Simulation summary

tetragonal ordered Sr0.5Ca0.5O (P-4m2, No. 115); PBEsol+D3; energy of mixing from CaO and SrO in the F-43m structure: 10.89 meV/atom